Within r2SCAN meta-GGA, Sc4NS3 (Cmmm) is found to have a volume per atom of 16 Å³ per atom. LiNdTi2O6 (Pmc2_1) was studied in r²SCAN+rVV10, where its volume per atom equals 11 Å³ per atom.